First-principles data

Crystal  Space group  Case  measured  Method  Remark  Result
Ge3C  R3m  -  -  GFN1-xTB (tight binding)  without LO-TO splitting  highest optical phonon frequency at Γ 509 cm^-1
Al<sub>2</sub>Zr<sub>2</sub>O<sub>7</sub>  C2/m  -  -  DFT (r2SCAN)  -  electron band mass 1.27 mₑ
Ga2Al2As3Bi  Pm  +3% biaxial strain in the (001) plane  -  PET-OMat-S (machine-learned potential)  -  volume 27.3 Å³ per atom
Ge3SiO8  Cmmm  +0.5% biaxial strain in the (100) plane  -  DFT-PBE  -  electron band mass 0.25 mₑ
TiP  P63/mmc  -  -  MACE-MPA-0 (machine-learned potential)  -  volume 15.3 Å³ per atom
Mn2Fe3  C2/m  -  -  DFT-PBE  -  magnetization M 1.66 μB per atom
Cu<sub>2</sub>ScGaO<sub>4</sub>  P-3m1  -  -  DFT-PBE  -  static dielectric constant ε<sub>0</sub> 12.3
zincblende ZnS  F-43m  ε = +1.6% along [001], all other strain components zero  unstrained ZnS (zincblende, F-43m): electron mass = 0.34 m_e (average mass at zone centre)  SCAN  -  electron band mass 0.18 mₑ